Simulation summary

* Cs2PbPoSe (space group P2_1/m): r2SCAN+rVV10 avg. Bader charge (Cs) 0.76 e, avg. Bader charge (Pb) 0.51 e, avg. Bader charge (Po) -0.91 e, avg. Bader charge (Se) -1.12 e